HSE06 run on indium aluminum antimonide (In₄Al₃Sb₇) in R3m, rhombohedral, R3m order with 14% unlike pairs finished: density = 5.076 g cm⁻³, mean distance to the closest neighbouring atom = 2.738 angstrom, lattice constant a = 4.514 angstrom, c-axis lattice parameter = 77.46 angstrom
r²SCAN run on Sr-Ca-Sn compound SrCaSn₄ in P2/m, monoclinic finished: density = 5.245 g cm⁻³, mean distance to the closest neighbouring atom = 3.024 angstrom, lattice constant a = 5.365 angstrom, b-axis lattice constant = 4.540 angstrom, c-axis lattice parameter = 7.832 angstrom, lattice parameter β (conventional cell) = 90.24 deg